First-principles data

Calculations on the recoil ejection of HfF from the surface of monoclinic-phase HfO2 (-111), bare prior to replacing O with 2 F (1.5 per square nanometre) (outward-normal kick to the whole HfF group incl. shared ligands, 6 Hf-O and 1 F-Hf bonds to the surface, Hf 1.93 Å below the highest atom, 1.31 nm² cell, 0 K) with r2SCAN meta-GGA (remark: not checked against measurements) yield a ΔE for removal of neutral HfF to infinity (all atoms frozen) of 21.46 eV.